First-principles data

gaseous ZrCl(OEt), name: chloro(ethoxo)zirconium by binary-encounter-Bethe (BEB) theory on G0W0 levels//ωB97X-D3(BJ) (remark: not checked against measurements; a ground state's spin is unsure) -> total electron-impact ionization cross section at 50 eV 16.2 Å², total electron-impact ionization cross section at 70 eV 16.9 Å², total electron-impact ionization cross section at 100 eV 16.2 Å², total electron-impact ionization cross section at 200 eV 12.7 Å², total electron-impact ionization cross section at 500 eV 7.41 Å², total electron-impact ionization cross section at 1000 eV 4.47 Å²